Simulation summary

crystal, system, functional, remark, "log10 of an upper bound on the rate constant in s⁻¹ (300 °C, in 100 Pa of N2)"
the gas-phase reaction SiBr3CH3 → SiBr3 + CH3, -, a collision-limit estimate on CCSD(T)//PBE0-D3(BJ) with Lindemann falloff, not checked against measurements, -15.8
the gas-phase reaction Rh(MeCp)(chd) → Rh(chd) + MeCp, "chd: 1,3-cyclohexadiene", a collision-limit estimate on PBE0-D3(BJ) with Lindemann falloff, not checked against measurements; a structure keeps a stray imaginary mode, -18.0
gas-phase reaction H2 → 2 H, -, a collision-limit estimate on r2SCAN-D4//PBE0-D3(BJ) with Lindemann falloff, not checked against measurements, -31.3
gas-phase reaction Al(N(CH3)2)2(Me-amd) → Al(N(CH3)2)(Me-amd) + N(CH3)2, "Me-amd: N,N'-dimethylacetamidinate", a collision-limit estimate on r2SCAN-D4//PBE0-D3(BJ) with Lindemann falloff, not checked against measurements, -12.5
gas-phase reaction Al(CH3)I2 → Al(CH3)I + I, -, a collision-limit estimate on CCSD(T)//PBE0-D3(BJ) with Lindemann falloff, not checked against measurements, -14.3
gas-phase reaction AlH2I → AlH2 + I, -, a collision-limit estimate on r2SCAN-D4//PBE0-D3(BJ) with Lindemann falloff, not checked against measurements, -19.0
gas-phase reaction Pt(CH3)2(cod) → Pt(CH3)(cod) + CH3, "cod: 1,5-cyclooctadiene", a collision-limit estimate on CCSD(T)//PBE0-D3(BJ) with Lindemann falloff, not checked against measurements, -8.1
gas-phase reaction Mo(acac)3 → Mo(acac)2 + acac, acac: acetylacetonate, a collision-limit estimate on r2SCAN-D4//PBE0-D3(BJ) with Lindemann falloff, not checked against measurements, -15.3
gas-phase reaction Ru(C2H5)Cp(CO)2 → RuCp(CO)2 + C2H5, -, a collision-limit estimate on r2SCAN-D4//PBE0-D3(BJ) with Lindemann falloff, not checked against measurements, 1.7
gas-phase reaction Cu(dmap)2 → Cu(dmap) + dmap, dmap: 1-dimethylamino-2-propoxide, a collision-limit estimate on ωB97M(2)//PBE0-D3(BJ) with Lindemann falloff, not checked against measurements, -10.2
the gas-phase reaction Al(CH3CH(CH2)CH3)I2 → Al(CH3CHCH2)I2 + CH3, -, a collision-limit estimate on CCSD(T)//PBE0-D3(BJ) with Lindemann falloff, not checked against measurements, -10.8
gas-phase reaction SiH3OC(CF3)(CHC(CF3)(O)) → SiH3OC(CF3)(CHCO) + CF3, -, a collision-limit estimate on ωB97M(2)//PBE0-D3(BJ) with Lindemann falloff, not checked against measurements, -11.0
gas-phase reaction SiCl3CH2CHCH2 → SiCl3CHCHCH2 + H, -, a collision-limit estimate on PBE0-D3(BJ) with Lindemann falloff, not checked against measurements, -14.5
gas-phase reaction CH3N(CH3)CHCHN(CH3)CH3 → 2 CH3N(CH)CH3, -, a collision-limit estimate on PBE0-D3(BJ) with Lindemann falloff, not checked against measurements, -15.5
the gas-phase reaction CH3N(CH3)CCH → CH3NCCH + CH3, -, a collision-limit estimate on r2SCAN-D4//PBE0-D3(BJ) with Lindemann falloff, not checked against measurements, -2.6
gas-phase reaction SiH3N(C(CH3)(NCH(CH3)2))(CH(CH3)2) → SiH3N(C(CH3)(NCHCH3))(CH(CH3)2) + CH3, -, a collision-limit estimate on PBE0-D3(BJ) with Lindemann falloff, not checked against measurements, -7.9
gas-phase reaction CH3NH2 → CH2NH2 + H, -, a collision-limit estimate on ωB97M-V//PBE0-D3(BJ) with Lindemann falloff, not checked against measurements, -19.1
the gas-phase reaction SiCl3OCH(CH3)2 → SiCl3OC(CH3)2 + H, -, a collision-limit estimate on ωB97M-V//PBE0-D3(BJ) with Lindemann falloff, not checked against measurements, -19.2
the gas-phase reaction BH2N(C(CH3)(NCH(CH3)2))(CH(CH3)2) → BH2N(C(CH3)(NCHCH3))(CH(CH3)2) + CH3, -, a collision-limit estimate on r2SCAN-D4//PBE0-D3(BJ) with Lindemann falloff, not checked against measurements, -6.6
gas-phase reaction CH3NC(CH3)NCO → CH3C(N)NCO + CH3, -, a collision-limit estimate on ωB97M-V//PBE0-D3(BJ) with Lindemann falloff, not checked against measurements, -11.5
the gas-phase reaction CH3CH(CH3)CHC(CH3)CH3 → CH3CHCHC(CH3)CH3 + CH3, -, a collision-limit estimate on ωB97M(2)//PBE0-D3(BJ) with Lindemann falloff, not checked against measurements, -9.0
gas-phase reaction Ir(MeCp)(chd) → Ir(cyclo[CH2CHCHCHCHCH])(MeCp) + H, "chd: 1,3-cyclohexadiene", a collision-limit estimate on ωB97M-V//PBE0-D3(BJ) with Lindemann falloff, not checked against measurements, -17.0
gas-phase reaction SiClI3 → SiClI2 + I, -, a collision-limit estimate on CCSD(T)//PBE0-D3(BJ) with Lindemann falloff, not checked against measurements, -9.9
the gas-phase reaction SiH3OCH3 → SiH3O + CH3, -, a collision-limit estimate on CCSD(T)//PBE0-D3(BJ) with Lindemann falloff, not checked against measurements, -17.5